Computed values

We ran DFT-HSE06 on Wᵢ in 4H-SiC in P6₃mc, no. 186 (most stable configuration of each charge state) (remark: not checked against measurements) and found that its change in defect formation energy at -1.5% volumetric strain under hydrostatic deformation, charge state 0 is 325 meV, its change in defect formation energy at +1.5% volumetric strain under hydrostatic deformation, charge state 0 is -311 meV, its ΔE_form (-2% biaxial strain, (001) plane, q = 0) is 1167 meV, its ΔE_form (+2% biaxial strain, (001) plane, q = 0) is -1088 meV, its strain-induced shift in formation energy for the lowest-energy defect orientation, uniaxial stress along [100], -1% strain, q = 0 is 222 meV and its strain-induced shift in formation energy for the lowest-energy defect orientation, uniaxial stress along [100], +1% strain, q = 0 is -223 meV.
When W_In in InGaZnO₄ in P2/m, no. 10 (cation-ordered supercell, global-minimum configuration found per charge state) is calculated with DFT-HSE06 (remark: the supercell may bias an open shell's anisotropy; not checked against measurements), the ΔE_f (q = +1, E_F = E_VBM) at a hydrostatic volume change ΔV/V_0 = -1.5% is -8 meV, the ΔE_f (q = +1, E_F = E_VBM) at a hydrostatic volume change ΔV/V_0 = +1.5% is 6 meV, the strain-induced shift in formation energy under -2% in-plane biaxial strain on (001), q = +1, E_F = E_VBM is -195 meV, the strain-induced shift in formation energy under +2% in-plane biaxial strain on (001), q = +1, E_F = E_VBM is 214 meV, the ΔE_f (q = +1, E_F = E_VBM) at -1% strain under uniaxial stress along [100] is -8 meV and the ΔE_f (q = +1, E_F = E_VBM) at +1% strain under uniaxial stress along [100] is 11 meV.